Within HSE12s, MgIr2Sn2 (space group Pmmn) is found to have a density of states N(E) averaged over approximately EF ± 0.2 eV of 0.321 states/eV per atom and a relative energy vs. the P-3m1 polymorph of -32.55 meV per atom. Within DFT-PBEsol, AgCu (space group R-3m) is found to have a density of states N(E) averaged over approximately EF ± 0.2 eV of 0.286 states/eV per atom and an average Fermi velocity of 12.16 10⁵ m/s. Mg2RuCu (space group P4/mmm) (+2% (110) biaxial strain) was studied in DFT-PBEsol, where its density of states N(E) averaged over approximately EF ± 0.2 eV equals 0.464 states/eV per atom, its average Fermi velocity equals 4.374 10⁵ m/s, its energy relative to the unstrained structure equals 6.364 meV per atom and its mean biaxial stress (tension positive) equals 3.490 GPa. SrMnP (space group P4/nmm) (at 4.5 GPa) was studied in DFT (LDA), where its density of states N(E) averaged over approximately EF ± 0.2 eV equals 0.758 states/eV per atom, its spin polarisation of the electronic states near the Fermi level equals -35.58 %, its maximum spin magnetic moment on a single atom equals 1.294 μB, its MAE per atom (> 0 for easy axis) equals 0.095 meV per atom, its Ku equals 0.800 MJ/m³ and its atomic orbital magnetic moment (most magnetic element) equals 0.025 μB. Within DFT (LDA), Al3NiRu (space group P3m1) is found to have a density of states N(E) averaged over approximately EF ± 0.2 eV of 0.604 states/eV per atom. CoN (space group F-43m) was studied in rSCAN, where its density of states N(E) averaged over approximately EF ± 0.2 eV equals 0.720 states/eV per atom and its average Fermi velocity equals 4.969 10⁵ m/s. V3Mo4 (space group I4/mmm) (+0.75% (110) biaxial strain) was studied in DFT-PBEsol, where its density of states N(E) averaged over approximately EF ± 0.2 eV equals 0.611 states/eV per atom, its energy relative to the unstrained structure equals 1.752 meV per atom and its mean biaxial stress (tension positive) equals 2.621 GPa. Within WC, Ga2TeS (space group P4/mmm) is found to have a density of states N(E) averaged over approximately EF ± 0.2 eV of 0.352 states/eV per atom and an average Fermi velocity of 8.874 10⁵ m/s. Sr4AuZn3 (space group Pmm2) (-3% biaxial strain in the (001) plane, other dimensions held) was studied in DFT-PBEsol, where its density of states N(E) averaged over approximately EF ± 0.2 eV equals 0.739 states/eV per atom and its mean biaxial stress (tension positive) equals -2.424 GPa. Within DFT-PBEsol, Lu3Rh2Pt (space group P4/mmm) (remark: doubtful) is found to have a density of states N(E) averaged over approximately EF ± 0.2 eV of 0.418 states/eV per atom. Within DFT-PBEsol, Y3PdNiCuGa3 (space group P-6) is found to have a density of states N(E) averaged over approximately EF ± 0.2 eV of 0.744 states/eV per atom. Within HISS, Pt3Ag (space group Pmm2) is found to have a density of states N(E) averaged over approximately EF ± 0.2 eV of 0.629 states/eV per atom and an average Fermi velocity of 5.075 10⁵ m/s. Within TASK, TiSnTaS6 (space group R3) is found to have a density of states N(E) averaged over approximately EF ± 0.2 eV of 0.194 states/eV per atom. Y5Pt4 (space group C2/m) was studied in DFT-PBEsol, where its density of states N(E) averaged over approximately EF ± 0.2 eV equals 0.686 states/eV per atom. Within vdW-DF-cx, Y2Sc2BiSe3 (space group Cmmm) is found to have a density of states N(E) averaged over approximately EF ± 0.2 eV of 0.490 states/eV per atom. Within DFT-r2SCAN, ScCuPb (space group P63mc) is found to have a density of states N(E) averaged over approximately EF ± 0.2 eV of 0.185 states/eV per atom. Within HSE06+D3(BJ), PtV2S6 (space group C2/m) (-1% [010] uniaxial strain) is found to have a density of states N(E) averaged over approximately EF ± 0.2 eV of 0.114 states/eV per atom. Mg6SnAl (space group P4/mmm) (+0.5% biaxial strain in the (100) plane) was studied in vdW-DF2, where its density of states N(E) averaged over approximately EF ± 0.2 eV equals 0.439 states/eV per atom, its energy relative to the unstrained structure equals 0.168 meV per atom and its mean biaxial stress (tension positive) equals 0.371 GPa. Within DFT-r2SCAN, V3Ag (space group Pm-3m) (pressurized to 5 GPa) is found to have a density of states N(E) averaged over approximately EF ± 0.2 eV of 1.598 states/eV per atom and an average Fermi velocity of 2.465 10⁵ m/s. Within DFT-r2SCAN, RuCoPbO6 (space group P312) (-0.75% [0001] uniaxial strain) is found to have a density of states N(E) averaged over approximately EF ± 0.2 eV of 0.297 states/eV per atom, a spin polarisation of the electronic states near the Fermi level of 75.45 % and a maximum spin magnetic moment on a single atom of 1.150 μB. Within rVV10, ZrV2C2 (space group Immm) is found to have a density of states N(E) averaged over approximately EF ± 0.2 eV of 0.397 states/eV per atom. Within rSCAN, Mo4Ir (space group I4/m) is found to have a density of states N(E) averaged over approximately EF ± 0.2 eV of 1.073 states/eV per atom. UIn3 (space group Pm-3m) was studied in DFT-PBEsol (remark: not the ground state), where its density of states N(E) averaged over approximately EF ± 0.2 eV equals 1.610 states/eV per atom, its average Fermi velocity equals 1.742 10⁵ m/s, its spin polarisation of the electronic states near the Fermi level equals 67.32 %, its Hill-averaged shear modulus GH equals 45.16 GPa, its isotropic Young's modulus in the Voigt–Reuss–Hill (VRH) scheme equals 113.8 GPa and its single-crystal elastic constant C11 equals 123.4 GPa. Within DFT-PBEsol, Al3N2As (space group I-4m2) is found to have a density of states N(E) averaged over approximately EF ± 0.2 eV of 0.107 states/eV per atom.